orthorhombic Y$_{2}$FeRhAl$_{4}$ (Amm2) / DFT (r2SCAN) / Y 4d partial density of states at the Fermi level per eV per Y atom 0.83 / Fe 3d partial density of states at the Fermi level per eV per Fe atom 0.95 / Rh 4d partial density of states at the Fermi level per eV per Rh atom 0.40 / Al 3p partial density of states at the Fermi level per eV per Al atom 0.42
orthorhombic RaNb$_{2}$F$_{11}$ (Ibam) / DFT (r2SCAN) / D(E$_{F}$) 0.092 per eV per atom
orthorhombic CaNi$_{5}$Ga$_{2}$ (Immm) / DFT (r2SCAN) / D(E$_{F}$) 0.41 per eV per atom
TiCuP (Pnma) / DFT (r2SCAN) / plasma energy ħω_p 2.27 eV / Fermi-surface rms average of v$_{F}$ 3.52 ×10⁵ m/s / λ × ρ$_{0}$ 35.0 ×10⁻¹⁶ Ω m² / lowest free-carrier plasma energy 2.16 eV / maximum plasma frequency 2.38 eV / resistivity–mean free path product along the best axis 33.5 ×10⁻¹⁶ Ω m²